Calculated properties

PBEsol ΔSCF on r2SCAN+rVV10 geometries gives a surface Al atom (bonded to 4 O; 2.4 Å below the adsorbate-free surface's top heavy atom) beside intact adsorbed ZnEt2 on bare amorphous Al2O3 (coverage 0.90 per nm²) (remark: its lab check passed, but had no case like this; one small patch, and a learned potential made the glass; at best metastable, as a reacted form is lower; a bond of the surface opens) an Al 2p3/2 BE shift from the substrate signal of 0.13 eV. r2SCAN ΔSCF on r2SCAN+rVV10 geometries gives a surface Al atom (bonded to 3 N, and to P of the adsorbate; 1.7 Å below the adsorbate-free surface's top heavy atom) beside intact adsorbed PH3 on AlN(0001) slab with three F adatoms per four first-layer Al atoms (surface coverage 1.00 nm⁻²) (remark: its lab check passed, but had no case like this; the slab has an unscreened polarization field; the slab's own field lowers the top's lines by roughly 0.55 eV against the substrate's; a bond of the surface opens) an Al 2p3/2 BE shift from the substrate signal of 0.01 eV and an initial-state contribution to the substrate-referenced aluminum 2p3/2 binding-energy shift of -0.02 eV.